Simulation summary

X1-La2SiO5, silicon-site vanadium, 1 of 4 replaced; r2SCAN; total spin magnetic moment of the cell 1 Bohr magnetons; maximum spin magnetic moment on a single atom 0.719 Bohr magnetons
VMoO5 [P4/n], Fe substituting for V, 1 in 4; optB88-vdW (remark: doubtful: the moment doesn't fit the electron count, so bands are partly filled on this k-mesh); total spin magnetic moment of the cell 6.838 Bohr magnetons; maximum spin magnetic moment on a single atom 3.786 Bohr magnetons
Al2TaNbO8 [Cm], N substituting for O (site 8 of 8), 12.5% N; rev-vdW-DF2; total spin magnetic moment of the cell 1 Bohr magnetons; maximum spin magnetic moment on a single atom 0.484 Bohr magnetons
M'-YTaO4 [P2/c], Mo substituting for Ta, 1 in 4; PBEsol; total spin magnetic moment of the cell 1 Bohr magnetons
ilmenite-type MgSiO3, magnesium-site tungsten (WMg), 1 of 14 replaced; TASK; total spin magnetic moment of the cell 1.994 Bohr magnetons; maximum spin magnetic moment on a single atom 1.556 Bohr magnetons
Li8PtO6 [R-3], lithium-site manganese (MnLi) (12-fold site), 12.5% Mn doping; N12; total spin magnetic moment of the cell 4 Bohr magnetons; maximum spin magnetic moment on a single atom 3.370 Bohr magnetons
L10 NiFe, iron-site lead (PbFe), 1 of 16 replaced; r2SCAN+rVV10 (remark: doubtful); total spin magnetic moment of the cell 53.26 Bohr magnetons
natisite-type Na2TiGeO5, germanium-site indium (InGe), 1 of 4 replaced; PBEsol; total spin magnetic moment of the cell 0.972 Bohr magnetons; maximum spin magnetic moment on a single atom 0.082 Bohr magnetons
Rb3ScBr6 [R-3], bromine-site selenium (SeBr), 1 of 18 replaced; PBEsol; total spin magnetic moment of the cell 1 Bohr magnetons; maximum spin magnetic moment on a single atom 0.427 Bohr magnetons
Sr2YAgSe4 [P2/m], neutral vacant yttrium site (VY), 32-atom supercell; PBEsol (remark: doubtful); total spin magnetic moment of the cell 1.079 Bohr magnetons
Rh4CoAl5 [P4/mmm], cobalt-site ruthenium (RuCo), 1 of 4 replaced; PBEsol (remark: doubtful); total spin magnetic moment of the cell 0.195 Bohr magnetons; maximum spin magnetic moment on a single atom 0.140 Bohr magnetons
ordered ZnS0.75Se0.25 [Pmc21], boron replacing zinc (site 2 of 4), 1 in every 16 substituted; vdW-DF2 (remark: doubtful: the moment doesn't fit the electron count, so bands are partly filled on this k-mesh); total spin magnetic moment of the cell 0.636 Bohr magnetons; maximum spin magnetic moment on a single atom 0.097 Bohr magnetons
scheelite-type BaWO4, tungsten-site copper (CuW), 25% Cu doping; r2SCAN; total spin magnetic moment of the cell 5 Bohr magnetons; maximum spin magnetic moment on a single atom 1.108 Bohr magnetons
Sn3GeSi2N8 [R3m], neutral silicon-on-nitrogen antisite defect (SiN) (next to 1 Ge), 28-atom supercell; PBEsol+D3(BJ) (remark: doubtful); total spin magnetic moment of the cell 0.241 Bohr magnetons; maximum spin magnetic moment on a single atom 0.067 Bohr magnetons
tusionite (MnB2SnO6), boron-site gallium (GaB), 1 of 8 replaced; r2SCAN+rVV10; total spin magnetic moment of the cell 20 Bohr magnetons; maximum spin magnetic moment on a single atom 4.458 Bohr magnetons
Sn2Cr3Se8 [C2/m], neutral vacant selenium site (VSe) (next to 2 Cr and 1 Sn), 26-atom supercell; HSEsol; total spin magnetic moment of the cell 18.4 Bohr magnetons; maximum spin magnetic moment on a single atom 3.499 Bohr magnetons